Calculated properties

C vacancy near the interface of SiO2 on 4H-SiC(11-20), 3.8 Å past interface 2 into 4H-SiC, position bonded to 4 silicon atoms
functional: TASK
remark: one site in one model; includes a wider rearrangement of the stack; the same calculation in HSE06 missed its lab check
position of the +2/0 charge transition level relative to the valence-band maximum of 4H-SiC: 0.81 eV